| Formula | Theory | Shortest Mo(adsorbate)–Mo(surface) bond length [Å] | Shortest I–Mo bond length between adsorbate and surface [Å] | Mo–I bond distance in the adsorbate [Å] |
|---|---|---|---|---|
| MoI on the (111) surface of molybdenum | rev-vdW-DF2 | 2.41 | 2.88 | 3.01 |